Simulation summary

polar Pca2₁ phase of ZrO₂ with 6.25 cat.% Si, (001) thin film under -1% epitaxial strain, equal biaxial, one Zr₃₀Si₂O₆₄ SQS supercell, single-domain, Cartesian 1 along the longest lattice vector of the polar cell, 3 along +P with fluorite as the zero of polarization / r2SCAN+rVV10 / clamped-ion term e33^(0): 0.56 C m⁻² / ionic contribution to the piezoelectric coefficient e33: -1.93 C m⁻² / clamped-ion C33: 457 GPa
amorphous Si₃N₄ with one added In atom, net charge +3, Fermi energy at midgap, cell average over ground-state sites / PBEsol on r2SCAN geometries (remark: not checked against measurements; a learned potential made the glass; the guest binds to a flaw of the glass in some cells) / formation energy with μ_In = E(bulk In): 3.62 eV / solution energy referenced to the isolated In atom: 0.90 eV
polar o-phase (Pca21) ZrO₂ (010) film with 4 layers of metal ions and vacuum on both sides, polar direction c, at the film's own equilibrium in-plane lattice, areas of the bulk-truncated cell, no surface passivation / one-shot HSE06 on r2SCAN+rVV10 orbitals and geometries (remark: not checked against measurements) / γ_surf (mean of both faces): 1.69 J/m² / energy difference E − Em (m: bulk monoclinic P21/c phase): 770.9 meV per cation / energy of the parent bulk crystal relative to the bulk monoclinic (P21/c) phase: 62.4 meV per cation
CH₂C(O)CHCCHC(a) → CHC(O)CHCCHC(a) + H(a) on the Ru(0001) facet / harmonic transition-state theory on rev-vdW-DF2 (remark: this method missed its lab check on barriers) / log10(kf/s⁻¹) at 200 °C: 5.8 / log10(kf/s⁻¹) at 300 °C: 7.1 / log10(kf/s⁻¹) at 400 °C: 8.0 / log10 of the reverse rate constant in s⁻¹ at 300 °C, per site at unit coverages: 8.2
amorphous In₂O₃, In atom (bonded to 5 O at 2.03 to 2.40 Å), pristine structure from quench run 4 / r2SCAN with semicore states (remark: such values missed their lab check, which had only other elements; a learned potential made the glass; the sign means little, as η is near 1) / ¹¹⁵In quadrupole coupling C_Q (eQV_zz/h): 335 MHz
gas-phase dissociative ionization e⁻ + AlCl2(Me-amd) → AlCl(Me-amd)⁺ + Cl + 2 e⁻, Me-amd: N,N'-dimethylacetamidinato / PBE0-D3(BJ)//ωB97X-D3(BJ) (remark: not checked against measurements) / reaction threshold energy from thermochemistry at 0 K: 10.84 eV
polar Pca2₁ phase of HfO₂ with 6.25 cat.% Sn, (001) thin film under +2% epitaxial strain, equal biaxial, one Hf₃₀Sn₂O₆₄ SQS supercell, single-domain, Cartesian 1 along the longest lattice vector of the polar cell, 3 along +P with fluorite as the zero of polarization / r²SCAN (remark: not checked against measurements) / C11: 160 GPa / C22: 368 GPa / C33: 358 GPa / C23: 102 GPa / C13: 29 GPa / C12: 41 GPa
pair of neutral Cl and Xe atoms in vacuum, b = 0 trajectory on the lowest electronic state found, as a function of relative translational energy / scalar-relativistic Hartree-Fock (remark: not checked against measurements) / internuclear separation at closest approach for E = 1000 eV: 0.596 Å / internuclear separation at closest approach for E = 3000 eV: 0.4002 Å
H2 adsorbed on Rh(211) precovered with 2.2 (Cp) per nm², 1.78 nm² cell / r2SCAN+rVV10//rev-vdW-DF2 (remark: the same calculation in rev-vdW-DF2 missed its lab check on clean surfaces; the layer rearranges into a higher form than its reference, and a lower one may exist; it may split as it lands; the slab's lower magnetic state isn't used; the clean surface's cell may differ in width) / ΔΔE_ads vs. clean surface (positive = weaker binding): 0.44 eV
low-density amorphous structure of InGaZnO₄ at 4.75 grams per cubic centimetre, Ga atom (neighbours O at 1.80, 1.81, 1.84 and 1.88 Å; nearest metal In at 2.99 Å; 2.21 Å from the defect) at an O vacancy (charge +2; the missing O was bonded to 3 In and 1 Ga; nearest metals In at 2.0 Å, Ga at 2.2 Å, In at 2.4 Å, In at 2.8 Å and Zn at 3.5 Å) / r²SCAN (remark: not checked against measurements; a learned potential made the glass; without the cell's charged background, about 0.2 eV higher per unit of positive charge; with the core hole its sign may differ) / initial-state Ga 1s core-level binding energy shift relative to the Ga average in the defect-free film: -0.45 eV / Ga 1s binding energy shift in the initial-state approximation, relative to the same atom without the defect: -0.47 eV
ZB gallium(III) arsenide, hydrogen–hydrogen complex (Hᵢ–Hᵢ), charge 0, Cs but nearly D2d symmetry, local vibrational mode: the highest of 4, mainly a stretch of H-H / r²SCAN / anharmonic fundamental wavenumber without mode coupling: 3826 cm^-1 / anharmonic v = 0 → 2 transition wavenumber: 7339 cm^-1 / anharmonic v = 0 → 1 transition wavenumber on deuteration of both H sites: 2770 cm^-1 / anharmonic H/D frequency ratio: 1.381 / relative anharmonic shift from the harmonic wavenumber: -7.3 %
polar o-phase (Pca21) HfO₂ (101) film with 7 layers of metal ions and vacuum on both sides, polar axis [001], no adsorbates / PBEsol on r2SCAN+rVV10 geometries (remark: not checked against measurements) / energy of the parent bulk crystal relative to the bulk monoclinic (P21/c) phase: 60.0 meV per cation
HfZrO4 (Pc), C on O's site next to interstitial H, polar orthorhombic phase, Hf and Zr in alternate (001) planes, charge +3, at a 3-fold site of O, C1 symmetry, local vibrational mode: the 2nd highest of 5, a bend or wag of H across its bond to C / r²SCAN (remark: the structure may be metastable in r2SCAN) / fractional contribution of the defect's hydrogen atom to the kinetic energy of the mode: 0.94 / fractional contribution of the defect's carbon atom to the kinetic energy of the mode: 0.02 / fraction of the mode's kinetic energy on one O atom 1.46 Å from the defect C atom: 0.02
gaseous InF2(OH), name: difluoro(hydroxo)indium / B2GP-PLYP-D3(BJ)//ωB97X-D3(BJ) (remark: not checked against measurements) / VIE: 12.35 eV / adiabatic ionization energy (AIE): 11.20 eV / electron affinity at the fixed neutral geometry: 1.08 eV / adiabatic electron affinity: 2.06 eV / anion VDE: 3.16 eV
the reaction Al(CH3CH(CH2)CH3)(CH2CHCH2)* → Al(CH2CHCH2)* + CH3CH(CH2)CH3* on Al/Co-terminated CoAl(110) / RPBE//rev-vdW-DF2 / activation energy from the adsorbed reactant: 1.51 eV
NH₂* + O* → NH* + OH* on Si-terminated Mo₃Si(110) / optB88-vdW//rev-vdW-DF2 (remark: not checked against measurements) / reaction energy at infinite separation of the adsorbed species: 0.37 eV
the bcc W(110) / about 10 Å of melt-quenched Ta3SiN2 / bcc W(110) junction, the lowest in energy of 3 small samples, listed from the bottom up, close-packed rows parallel / r2SCAN + Landauer transport (remark: this method missed its lab check on sharp joins of pure metals; a learned potential made the glass) / AR: 4.25 fΩ m² / average probability of electron reflection: 77.3 % / Landauer G/A: 0.1818 ×10¹⁵ S/m²
polar Pca2₁ ZrO₂ containing Yb on 12.5% of cation sites together with compensating O-site vacancies on 3.12% of O sites, stress-free, one Zr₂₈Yb₄O₆₂ SQS, most favourable unconstrained ferroelectric reversal path identified in a cell of 32 f.u. / HSE06 on r2SCAN+rVV10 geometries (remark: 4f levels left out) / calculated E_gap (at the transition state): 5.26 eV
MgCu₄In (#216) / PBEsol (remark: not checked against measurements) / electron-phonon coupling strength λ: 0.348 / transport e-ph coupling strength λtr: 0.345 / ω_log: 13.6 meV
gas-phase reaction CH3NHCH2CH2N(CH3)CH3 → CH3N(CH2)CH3 + CH3NHCH2 / a collision-limit estimate on PBE0-D3(BJ) with Lindemann falloff (remark: not checked against measurements) / log10 of the upper limit to the rate constant in s⁻¹ at 300 °C in 100 Pa of N₂: -5.1
inward diffusion of H at the Pd(100) surface, 1.6 H atoms/nm², from its most stable site up to 2.15 Å deep to that 2.15 to 4.3 Å deep / BEEF-vdW on rescaled rev-vdW-DF2 geometries / zero-point-exclusive overall barrier height: 0.20 eV
amorphous InGaZnO_x (In/Ga/Zn molar ratio 1/1/2), Zn atom (bonded to 4 O at 1.86 to 2.06 Å), pristine structure from quench run 6 / LAK on r2SCAN geometries (remark: such values missed their lab check; a learned potential made the glass) / electric quadrupole interaction constant C_Q(⁶⁷Zn): -26.9 MHz
elementary step TiI* + H* → Ti* + HI* on Al₃Ti(110) with Al termination / r2SCAN+rVV10//rev-vdW-DF2 (remark: this method puts whole depositions too far uphill) / reaction energy at infinite separation of the adsorbed species: 2.42 eV
the gas-phase dissociative ionization e⁻ + Ru(PhEt)(C4H6) → Ru(PhEt)⁺ + 1,3-C4H6 + 2 e⁻, PhEt: ethylbenzene, ligand: butadiene / r2SCAN-D4//ωB97X-D3(BJ) (remark: not checked against measurements) / reaction threshold energy from thermochemistry at 0 K: 9.80 eV